Computed values

- bare rutile SnO2(110), surface Sn atom (bonded to 5 O, and to F of the adsorbate; 1.5 Å below the adsorbate-free surface's top heavy atom) beside reacted MoF6 (split into F5Mo (on O and Sn) and F (on Sn)), coverage 0.78 per nm²: PBEsol ΔSCF on r2SCAN+rVV10 geometries (remark: its lab check passed, but had no case like this; its calibration, in a metal, may not carry over; other products may be lower; less sure, as electrons probably drifted into a level that the hole pulls down) E$_B$(Sn 3d5/2) (adsorbate-free surface E$_{vac}$ = 0, calibrated to one experimental line) 493.22 eV